Computed values

| compound | symmetry | case | method | length of the most stretched Al–Al bond at 12.5% tensile strain [Å] | length of the most stretched Al–Al bond at 15% tensile strain [Å] | length of the most stretched Al–Al bond at 17.5% tensile strain [Å] |
|---|---|---|---|---|---|---|
| Ti2AlN | P63/mmc | MAX-phase structure, in tension along [2-1-10], other stresses relaxed | r2SCAN meta-GGA | 3.348 | 3.423 | 3.497 |